First-principles data

cubic Sc2O3 in Ia-3, interstitial H next to interstitial H, charge 0, C1 symmetry
functional: PBEsol at r2SCAN's lattice
remark: the structure may be metastable in r2SCAN
bond length H-H (at the defect): 0.771 Å

zinc-blende ZnSe, complex of the H interstitial and the H interstitial, D_2d configuration, defect charge 0
functional: HSE06 at r2SCAN's lattice
bond length H-H (at the defect, 64-site cell, one k-point): 0.748 Å

A-type La2O3, complex of the H interstitial and the H interstitial, 0 charge state, C_2h symmetry
functional: PBEsol at r2SCAN's lattice
bond length H-H (at the defect): 0.775 Å